Calculated properties

[HSE06 fit to orders, Monte Carlo] CrSeI [Pmmn], transition: either: ordering temperature by the fit to orders in HSE06 = 173 K